compound & symmetry & system & functional & electron affinity [eV] \\
\hline
Al2Si2O7 & C2/c & (001) slab, 13.2 Å thick layer & GGA-PBEsol & 2.11 \\